WMoO4 (P2_1) by r2SCAN -> V/N 11.0 Å^3/atom
antimonyl iodide (P4/nmm) by HSE06 with spin-orbit coupling -> theoretical energy band gap 1.71 eV